Task: estimate the DFT-r2SCAN result for BeMnF6 in P21/c.
Answer: first-stage gravimetric F₂ release capacity 10.7 %